{"formula": "LuScAsTe", "sg": "R3m", "xc": "r²SCAN", "density of states within about 0.2 eV of the Fermi level [states/eV per atom]": 0.482, "mean Fermi velocity [10⁵ m/s]": 3.932, "Drude plasma energy (mean over directions) [eV]": 3.047, "Drude plasma energy (in the basal plane) [eV]": 3.562, "Drude plasma energy (along c) [eV]": 1.571, "resistivity times mean free path, ρλ (mean over directions) [10⁻¹⁶ Ω m²]": 22.57}
{"formula": "RuNiAl2", "sg": "Fm-3m", "xc": "MS1", "density of states within about 0.2 eV of the Fermi level [states/eV per atom]": 0.385, "mean Fermi velocity [10⁵ m/s]": 4.262}